First-principles data

[optB88-vdW] Ag2Cd (Immm), (001)-oriented surface, 4.5-Å-thick slab: density of states within about 0.2 eV of the Fermi level = 0.319 states/eV per atom
[vdW-DF-C09] PtPd2Hg (C2/m), (010)-oriented surface, 5.8-Å-thick slab: density of states within about 0.2 eV of the Fermi level = 1.239 states/eV per atom
[WC] hexagonal close-packed Ni: density of states within about 0.2 eV of the Fermi level = 2.067 states/eV per atom, spin polarisation near the Fermi level = -82.95 %, largest spin moment on one atom = 0.667 μB [measured: Ni (fcc, Fm-3m): ordered moment = 0.6 μB (for Ni, 0 K, neutron diffraction)]
[DFT-PBEsol] LuIn3 (Pm-3m), (111)-oriented surface, 10.4-Å-thick slab (remark: doubtful): density of states within about 0.2 eV of the Fermi level = 0.494 states/eV per atom
[rev-vdW-DF2] Ni2P2As3F3 (Cm), sheet, 1L (remark: doubtful): density of states within about 0.2 eV of the Fermi level = 0.215 states/eV per atom
[DFT-PBEsol] CoAl6 (I4/mmm), (100)-oriented surface, 7.0-Å-thick slab: density of states within about 0.2 eV of the Fermi level = 0.609 states/eV per atom
[rev-vdW-DF2] MoP (P-6m2): density of states within about 0.2 eV of the Fermi level = 0.399 states/eV per atom, mean Fermi velocity = 6.079 10⁵ m/s
[DFT-PBE] rock-salt TaC (Fm-3m), (110) surface, 9.5 Å film: density of states within about 0.2 eV of the Fermi level = 0.379 states/eV per atom
[DFT (LDA)] PtPdSi2 (Pmc21): density of states within about 0.2 eV of the Fermi level = 0.249 states/eV per atom
[DFT (LDA)] TiCo6Ge6 (P6/mmm), (10-11)-oriented surface, 3.8-Å-thick slab: density of states within about 0.2 eV of the Fermi level = 1.139 states/eV per atom
[DFT-r2SCAN] MoCoSi (F-43m), (110) surface, 9.8 Å film (remark: doubtful): density of states within about 0.2 eV of the Fermi level = 0.524 states/eV per atom, spin polarisation near the Fermi level = 38.52 %
[DFT-PBE] CuAuSn (I4/mmm): density of states within about 0.2 eV of the Fermi level = 0.310 states/eV per atom
[DFT-r2SCAN] CaPtGa (Pnma), (010)-oriented surface, 4.4-Å-thick slab (remark: doubtful): density of states within about 0.2 eV of the Fermi level = 0.363 states/eV per atom
[DFT-PBE] ordered GaP0.5Sb0.5 (R-3m), (11-20)-oriented surface, 3.7-Å-thick slab: density of states within about 0.2 eV of the Fermi level = 0.446 states/eV per atom
[DFT (LDA)] Ag, (001) film, t ≈ 8 Å, outermost Ag atoms replaced with Pd (remark: doubtful): density of states within about 0.2 eV of the Fermi level = 0.513 states/eV per atom
[DFT-PBE] LaCu2Si2 (I4/mmm), (100)-oriented surface, 6.2-Å-thick slab: density of states within about 0.2 eV of the Fermi level = 0.534 states/eV per atom
[DFT-PBE] Co3Pd (Pmmm), (110)-oriented surface, 4.1-Å-thick slab: density of states within about 0.2 eV of the Fermi level = 1.055 states/eV per atom, spin polarisation near the Fermi level = -72.80 %, largest spin moment on one atom = 1.864 μB
[DFT-PBEsol] TiCu (P4/mmm): density of states within about 0.2 eV of the Fermi level = 1.047 states/eV per atom, mean Fermi velocity = 4.237 10⁵ m/s
[DFT-PBE] CsCl-type IrAl (remark: doubtful): density of states within about 0.2 eV of the Fermi level = 0.260 states/eV per atom
[DFT-PBE] Mo, (110) film, t ≈ 9 Å, outermost Mo atoms replaced with Ta: density of states within about 0.2 eV of the Fermi level = 0.686 states/eV per atom
[DFT-PBEsol] LiFeP (P4/nmm), (100)-oriented surface, 9.2-Å-thick slab (remark: doubtful): density of states within about 0.2 eV of the Fermi level = 0.686 states/eV per atom
[DFT-PBE] 3R-NbS2 (R3m), sheet, 1L: density of states within about 0.2 eV of the Fermi level = 0.859 states/eV per atom
[DFT-PBE] Pt3Au2Cu (C2/m), (100) surface, 4.2 Å film (remark: doubtful): density of states within about 0.2 eV of the Fermi level = 0.928 states/eV per atom
[DFT-PBE] α-Ti (P63/mmc), (0001) surface, 9.3 Å film: density of states within about 0.2 eV of the Fermi level = 1.736 states/eV per atom